compound; symmetry; system; functional; average DOS within approximately ±0.2 eV of the Fermi level [states/eV per atom]
orthorhombic NbTi; Cmmm, No. 65; (100) surface, 8.1 Å slab; PBE; 1.306
orthorhombic HfTaSi; Fmmm, No. 69; (110) surface, 8.9 Å slab; PBE; 0.771
orthorhombic Ru₅Ni; Pmn2₁, No. 31; (100) surface, 6.8 Å slab; r2SCAN+rVV10; 1.361
orthorhombic Ti₂VC₃; Immm, No. 71; -; rev-vdW-DF2; 0.333